At the LAK ΔSCF on r2SCAN geometries level, an O atom (of a hydroxyl; neighbours Ga at 2.02 Å (which has 5 O), Zn at 2.02 Å (5 O), Ga at 2.08 Å (5 O); H at 0.970 Å; 0.97 Å from the defect) at interstitial H (charge +1; as a hydroxyl; nearest metals Ga at 2.4 Å, Ga at 2.7 Å, Zn at 2.7 Å, Ga at 2.8 Å and Ga at 3.2 Å) in amorphous form of InGaZnO₄ (remark: a learned potential made the glass; includes a lasting rearrangement of the glass; without the cell's charged background, about 0.2 eV higher per unit of positive charge) shows an O 1s core-level shift (CLS) from the mean O binding energy in the pristine film of 2.09 eV.

At the optB88-vdW//rev-vdW-DF2 level, the elementary step NH₂N* + * → NHN* + H* on Ir(111) (remark: not checked against measurements) shows a reaction energy for separately adsorbed reactants and products of -0.04 eV.

At the PBE0-D3(BJ)/SMD//B3LYP-D4 level, the aqueous H₂O₂ + Zr(OH)₃(OZrF(OH)₂) reaction that gives ZrF(OH)₂(OOH) + Zr(OH)₄ (undissociated molecules at 1 mol/L in pure water, no explicit solvent) (remark: checked against only a few measurements) shows a Gibbs free energy change for the reaction at 25 °C of 9.3 kJ/mol.

At the r2SCAN with HSE06 band edges level, Sn-site Re in rutile SnO₂ (P4₂/mnm) (remark: such peaks were too low in GaN) shows an emission peak energy for radiative hole capture in charge state +1 of 1.13 eV.

According to HSE06 on r2SCAN geometries, an O atom (bonded to 2 In and 2 Zn; 3.31 Å from the defect) at interstitial H (charge +1; as a hydroxyl; nearest metals Zn at 2.6 Å, In at 2.6 Å, In at 2.6 Å, Zn at 3.0 Å and Ga at 3.0 Å) in amorphous In-Ga-Zn-O (In:Ga:Zn = 2:1:1) (remark: such values missed their lab check; a learned potential made the glass) has an electric quadrupole coupling constant C_Q of the O-17 nucleus of 2.65 MHz.

At the HSE06 hybrid DFT level, hafnium-site iridium (Ir_Hf) in m-HfO₂ (net spin 0 μB at charge +1 and 1 μB at charge 0) (remark: the spin is unsure; a lower electronic state was found; the host also self-traps holes; such energies were too low in their lab check) shows a vertical emission energy for radiative capture of a hole by the defect in charge state 0 of 0.29 eV and a vertical photoionisation energy for hole release from charge state +1 of 3.12 eV.

At the HSE06-D3(BJ)//r2SCAN+rVV10 level, the reaction O-Hf(OEt)3* → O-HfH(OEt)2* + MeCH=O (β-hydride elimination; following O-H* + Hf(OEt)4 → O-Hf(OEt)3* + EtOH; the grafted Hf is bonded to one O and one OH of the surface) on silanol-terminated SiO₂(101) in the α-cristobalite structure, αOH = 4.9 OH/nm² (single silanols only) (1.63 nm² cell) (remark: not checked against measurements; the saddle may be that of another motion) shows a barrier height of 2.11 eV, a backward barrier from the adsorbed products of 0.10 eV and an effective energy barrier including the desorption step (largest climb from any state to any later state) of 2.83 eV.

According to rev-vdW-DF2 on r2SCAN+rVV10 geometries, lone nickel adatom on suspended monolayer 1H-MoS₂ with one oxygen dopant replacing an S atom of the upper face (remark: the same calculation in r2SCAN+rVV10 missed its lab check) has a binding strength at the deepest site, measured from the isolated atom (positive if bound) of 3.41 eV, an energy at the top of the pass-through barrier, relative to the atom far from the sheet of 0.78 eV, an energy relative to an adatom on the pristine sheet at its deepest site of 0.01 eV and an energy at the top of the pass-through path measured from the adatom state on the pristine monolayer of 4.21 eV.